First-principles data

HSE06 predicts that MgInBr2Cl (P4/mmm) (+3% uniaxial strain along [110]) has a lowest optical phonon frequency at Γ (imaginary shown as negative) of -30.88 cm⁻¹.